Computed values

Al5Ga (P-6m2, no. 187), (11-20)-oriented surface, 4.3 Å film by MS0 (remark: doubtful: it includes the strain energy of another functional's geometry) => surface formation energy 1.00 J m-2
strontium thioaluminate (Cccm, no. 66), neutral strontium-on-aluminum antisite, 28-atom cell by r²SCAN (remark: doubtful) => total spin magnetic moment of the cell 0.500 μB, largest local spin magnetic moment μ_spin 0.169 μB
Zn2NiRh (P4/mmm, no. 123), neutral nickel-on-zinc antisite, 32-atom cell, from the pure elements by GGA-PBEsol => ΔEf 1.15 eV
Cd3ZnS3Se (Cm), Ga substituting for Zn, 1 in 4 by LDA (remark: doubtful: it includes the strain energy of another functional's geometry) => ΔE_sub 0.97 eV
SnGa2In (P4/nmm, no. 129) by PET-OMat-S (machine-learned potential) => formation energy from the elements 0.02 eV per atom
Mg14ZnSi (P-6m2), neutral Mg vacancy (next to 10 Mg and 2 Si), 32-atom cell, from the pure elements by GGA-PBEsol => ΔEf 0.70 eV
AgCa2 (Pnma, no. 62), neutral calcium self-interstitial, 24-atom cell by r²SCAN => largest atomic shift in the host crystal 0.678 Å
PtIrSc2 (P4/mmm, no. 123) by HISS => calculated VBM–CBM gap 0.00 eV
Rh3Co4Ti (Pmm2) by PET-OMat-S (machine-learned potential) => volume per atom 12.7 Å3/atom
Na2CsSbSe4 (I-42m, no. 121), neutral cesium monovacancy, 32-atom cell, from the pure elements by SevenNet-0 (machine-learned potential) => ΔEf 3.08 eV
ordered Sc2Mg0.75Zn0.25Ga (Pm-3m, no. 221) by PET-OMat-S (machine-learned potential) => volume per atom 20.0 Å3/atom
SnZrHf2S8 (Pm, no. 6), isolated sheet, 1 layer by TM (remark: doubtful: it includes the strain energy of another functional's geometry) => formation energy from the elements -1.33 eV per atom
ZrTi3Pd4In2Sb2 (C2) by N12 => calculated VBM–CBM gap 0.37 eV
Hf3ScN4 (Pm-3m, no. 221), neutral nitrogen monovacancy (next to 6 Hf), 32-atom cell, from the pure elements by r²SCAN (remark: doubtful) => ΔEf 3.81 eV
TaGe2 (P3212), W substituting for Ta, 1 in 9 by GGA-PBEsol => D(E) averaged from about 0.4 eV below to about 0.4 eV above EF 0.324 states/eV per atom
P2WO8 (P-3m1, no. 164), isolated sheet, 1 layer by r2SCAN+rVV10 => ionisation energy 10.06 eV
MoVN (P4/nmm, no. 129), (100)-oriented surface, 5.8 Å film by r²SCAN => ⟨dNN⟩ 1.956 Å, vertical distance between the film's topmost and bottommost nuclei 4.243 Å, shortest interatomic contact 1.846 Å
Y5LaSbAs5 (P1, no. 1) by r²SCAN => mean nearest-neighbour (NN) distance of arsenic for a coordination number of 6 2.962 Å
CuInS2 (Pna21), (010) surface, 3.9 Å film by r²SCAN => CBM depth below vacuum 3.89 eV; vs expt.: CuInS2 (chalcopyrite, I-42d): electron affinity = 4.04 eV
W8Nb2Ta (C2/m, no. 12), (110)-oriented surface, 9.3 Å film by r2SCAN+rVV10 => D(E) averaged from about 0.2 eV below to about 0.2 eV above EF 0.784 states/eV per atom
diplatinum silicide (I4/mmm, no. 139), substitutional hafnium on the platinum site, 1 in 16 by PET-OMat-S (machine-learned potential) (remark: doubtful) => ΔE_sub 0.75 eV
Zn5Au2Ca (Immm, no. 71) by vdW-DF-C09 (remark: doubtful: it includes the strain energy of another functional's geometry) => formation energy from the elements -0.24 eV per atom
Ti8Zn (I4/mmm), (001) surface, 3.9 Å film by HSE => CBM depth below vacuum 3.47 eV
Sc5Te3 (P-31m, no. 162), substitutional lutetium on the scandium site (5-fold site), 1 in 30 by TM (remark: doubtful: it includes the strain energy of another functional's geometry) => ΔE_sub 0.08 eV
Ta3Sc2C4 (C2/m, no. 12), (001)-oriented surface, 20.6 Å film by HSE12 => D(E) averaged from about 0.2 eV below to about 0.2 eV above EF 0.221 states/eV per atom
CdPbO3 (R-3), P substituting for O, 1 in 18 by optB88-vdW => total spin magnetic moment of the cell 1.045 μB, largest local spin magnetic moment μ_spin 0.694 μB
CdK2GeS4 (I-42m, no. 121) by HSE (remark: doubtful) => mh* (harmonic average over directions) 0.942 m₀
AuAgCu2 (Pmmm), neutral Cu vacancy, 32-atom cell by optPBE-vdW => D(E) averaged from about 0.4 eV below to about 0.4 eV above EF 0.271 states/eV per atom
In2TeS4 (C2/m, no. 12) by PET-MAD-S 1.6+D3(BJ) (machine-learned potential) => Hill shear modulus 12.59 GPa, Young's modulus (Voigt–Reuss–Hill average) 31.67 GPa, highest Γ-point phonon frequency of the simulation cell 361.4 1/cm, νH 0.258
ordered In0.25Ga0.75Sb (P3m1, no. 156), substitutional cadmium on the indium site, 1 in 4 by HSE => calculated gap between the highest occupied and lowest unoccupied levels 0.000 eV
magnesium indium telluride (Ama2, no. 40) by MGGAC => calculated VBM–CBM gap 1.62 eV
V3C (Pmmn, no. 59), (100)-oriented surface, 4.1 Å film by GGA-PBEsol => D(E) averaged from about 0.2 eV below to about 0.2 eV above EF 1.235 states/eV per atom